First-principles data

PBEsol gives the (0001) face of trigonal IrRhPd [P3̄m1] (thickness t = 13.3 Å) a specific surface energy of 1.61 J/m2.
r2SCAN gives a tin substitutional on magnesium (Sn(Mg)) in tetragonal Mg₂YPt₉ [P4/mmm] (1 out of 4) a density of states within about 0.4 eV of the Fermi energy of 0.669 states/eV per atom.
r2SCAN predicts that tetragonal Sr₂MgRh₄Ge₃ [P4̄m2] has a unit-cell edge length a of 4.244 Å and a c-axis lattice parameter of 10.51 Å.
PBEsol predicts that tetragonal MnFeAl [I4mm] has a B0 of 192 GPa.
HISS predicts that a neutral scandium-site vacancy (V(Sc)) in cubic Sc₃ZrO [Pm3̄m] (40-atom simulation cell) has a density of states within about 0.4 eV of the Fermi energy of 1.048 states/eV per atom.
PET-OMat-S (machine-learned potential) gives a neutral Si vacancy (site 1 of 3) in Sr2Pt3PdSi4 [P-4m2] (30-atom cell, from the pure elements) a formation energy E_f of 1.16 eV.
r²SCAN+D3(BJ)-ATM+SOC predicts that tetragonal Ca₂Pt₇GaSi₃ [I4̄m2] has a density of states within about 0.4 eV of the Fermi energy of 0.269 states/eV per atom.
r2SCAN predicts that a neutral sulfur antisite on the chromium site (S(Cr)) in tetragonal Cr₂AgS₄ [I4₁/amd] (28-atom simulation cell) has a density of states within about 0.4 eV of the Fermi energy of 0.325 states/eV per atom, a near-EF spin polarization of 60.58 %, a total magnetization of the cell of 18.23 μB and a maximum local spin moment of 2.891 μB.
PBEsol gives orthorhombic Ga₂MnWO₈ [Cmmm] a calculated largest eigenvalue gap in the neighborhood of the Fermi level of 0.369 eV and a calculated HOMO-LUMO energy gap ΔEHL of 0.369 eV.
PBEsol predicts that the (11-20) surface of Y2CF2 [P-3m1] (10.9 Å film) has an electron affinity (EA) of 1.99 eV.
SCAN predicts that Mg3Y3Au2Ag [P-62m] (remark: doubtful: it includes the strain energy of another functional's geometry) has a ΔHf of -0.77 eV/atom.
MACE-MPA-0 (machine-learned potential) predicts that orthorhombic CsRbNa₂SeS [Imm2] has a B0 of 22 GPa.